Simulation summary

h-boron nitride, B_N–Be_B center, at the measured lattice, charge 0, spin 1/2, about Cs symmetry, nucleus: B with 2 N at 1.41 to 1.47 Å and 1 B at 1.59 Å, 1.59 Å from the atom with the most spin, mean of 2 alike by r2SCAN on HSE06 geometries (remark: in a test radical the isotropic part was over 25% off the all-electron value) → isotropic ¹¹B hyperfine coupling constant -23.9 MHz, ¹¹B anisotropic hyperfine constant b (A∥ = a + 2b) 3.33 MHz